Calculations on TiVCN (P3m1) with DFT-PBEsol yield a mean density of states in a window of roughly ±0.2 eV centred on E<sub>F</sub> of 0.293 states/eV per atom, a mean carrier speed at the Fermi energy of 3.356 10⁵ m/s, a shear modulus (VRH average) of 155.3 GPa, a Hill Young's modulus E<sub>H</sub> of 397.8 GPa, an elastic constant C<sub>11</sub> of 563.2 GPa and an elastic constant C<sub>12</sub> of 175.6 GPa.
Calculations on AuIn<sub>2</sub>Sn (P-6m2) with r²SCAN+SOC (remark: doubtful: it includes the strain energy of another functional's geometry) yield a formation enthalpy of -0.01 eV per atom.